Calculated properties

We ran PBEsol on Sc5HfLi4 in P4/mmm, tetragonal (remark: without LO-TO splitting) and found that its highest zone-center phonon is 382 cm⁻¹. We ran MACE-MPA-0 (machine-learned potential) on MgBeSi2As4 in I-4, tetragonal and found that its elastic constant C44 is 43.94 GPa, its Poisson's ratio (Hill average) is 0.303, its longitudinal speed of sound in a polycrystal is 5.537 km/s, its transverse speed of sound in a polycrystal is 2.945 km/s and its elastic Debye temperature is 350.9 K.